Simulation summary

aqueous oxidation of the Si-H bond of Si(SiH3)3-H (a cluster model of silicon) by H2O2 with H3O⁺, one-step oxidation mechanism, with 3 additional explicit waters, etchant as a preformed complex at 1 M
functional: ωB97M-V/C-PCM//B3LYP-D4
remark: this method missed its lab check
Gibbs free energy of the reactant complex relative to the separated reactants at 25 °C: 29.6 kJ mol⁻¹
ΔG of the product complex vs. separated reactants (25 °C): -388.8 kJ mol⁻¹

non-crystalline In–Ga–Zn oxide with [In]:[Ga]:[Zn] = 10:1:1, 12 non-hydroxyl O atoms (those within 4 Å of the defect) at interstitial H (charge +1; as a hydroxyl; nearest metals In at 2.5 Å, In at 2.6 Å, In at 2.6 Å, In at 2.9 Å and In at 3.1 Å)
functional: DFT (r2SCAN)
remark: not checked against measurements; a learned potential made the glass; without the cell's charged background, about 0.2 eV higher per unit of positive charge
average initial-state O 1s core-level binding energy shift relative to the same atoms in the defect-free structure: -0.05 eV

the gas-phase ion-pair formation e⁻ + GeHMe2 → GeHMe⁺ + CH3⁻ + e⁻
functional: B2GP-PLYP-D3(BJ)//ωB97X-D3(BJ)
remark: not checked against measurements
minimum energy thermochemically required for the reaction at 0 K: 10.48 eV

aqueous [Ge(C3H2O4)(OH)4]²⁻ ion, trigonal bipyramidal, singlet, ligand bound by 1 carboxyl O; ligand, in any protonation state: malonate
functional: B3LYP-D4/C-PCM with 12 explicit outer waters
remark: a species often fell apart among outer waters
average Ge–O bond distance for coordinated carboxy groups: 2.219 angstrom
mean Ge–O(hydroxo) distance: 1.801 angstrom
number of H-bonds donated to outer-shell waters: 2
number of H-bonds accepted from outer-shell waters: 9

gas-phase dipolar dissociation e⁻ + Fe(C4H6)(CO)3 → Fe(C4H6)(CO)2⁻ + CO⁺ + e⁻, ligand: butadiene
functional: B2GP-PLYP-D3(BJ)//ωB97X-D3(BJ)
remark: not checked against measurements; the double hybrid and the other functionals disagree; spin-contaminated
minimum energy thermochemically required for the reaction at 0 K: 15.52 eV

reaction Ir(O2CH)(g) + e⁻ → Ir⁻(g) + O2CH(g)
functional: ωB97M-V//ωB97X-D3(BJ)
remark: not checked against measurements; a ground state's spin is unsure
minimum energy thermochemically required for the reaction at 0 K: 1.92 eV

the gas-phase dissociative electron attachment e⁻ + BMe2(OEt) → BMe(OEt)⁻ + CH3
functional: CCSD(T)//ωB97X-D3(BJ)
remark: not checked against measurements
minimum energy thermochemically required for the reaction at 0 K: 4.11 eV

clean TiN (100) facet, reaction [C2H6N]* + Mo(PhEt)2 → [C2H6N]Mo(PhEt)* + PhEt (Mo(PhEt)2 = bis(ethylbenzene)molybdenum) at a full inhibitor layer of bis(dimethylamino)dimethylsilane (bound by SiMe2(NMe2)2 → SiC4H12N* + C2H6N*; 1.1 per nm²), 1.78 nm² periodic slab model
functional: r²SCAN+rVV10
remark: not checked against measurements; a structure isn't fully relaxed
overall reaction energy, separated reactants to separated products: -0.37 eV

the gas-phase reaction InMe2(OtBu) → InMe(OtBu) + Me
functional: a collision-limit estimate on ωB97M(2)//PBE0-D3(BJ)
remark: not checked against measurements
upper-limit estimate of log10(k∞ / s⁻¹) at T = 200 °C: -10.8
upper-limit estimate of log10(k∞ / s⁻¹) at T = 300 °C: -5.8
upper-limit estimate of log10(k∞ / s⁻¹) at T = 400 °C: -2.2

reaction Rh(acac)* + H* → Rh* + Hacac* on Rh(111), Hacac: acetylacetone (enol), acac: acetylacetonate
functional: RPBE//rev-vdW-DF2
remark: the saddle is only one stage's, and another may be higher; DFT didn't follow the whole path
E_act vs. separately adsorbed reactants: 1.36 eV

clean w-ZnO(10-10), reaction Zn* + TiCl4(g) → [1 Ti in Zn's place, with 2 Cl adsorbed]* + ZnCl2(g) at a top Zn atom (originally bonded to 3 O), in-plane supercell area: 1.34 nm2
functional: rev-vdW-DF2//r²SCAN+rVV10
remark: not checked against measurements
reaction energy for the conversion step: -2.44 eV

gaseous InMeF(dmp), name: (3-dimethylaminopropyl)fluoro(methyl)indium
functional: ωB97M-V//ωB97X-D3(BJ)
remark: not checked against measurements
first vertical ionization energy: 8.77 eV
AIE: 7.72 eV